{"formula": "Hf3InN4", "sg": "Pm-3m, #221", "xc": "DFT (PBEsol)", "density of states within about 0.4 eV of the Fermi level [states/eV per atom]": 0.273, "shear modulus (Hill average) [GPa]": 117.3, "Young's modulus (Hill average) [GPa]": 302.2, "highest zone-centre vibration of the computed cell [cm⁻¹]": 466.3, "energy of mixing from HfN and InN in the Fm-3m structure [meV/atom]": 138.4, "Poisson's ratio (Hill average)": 0.288}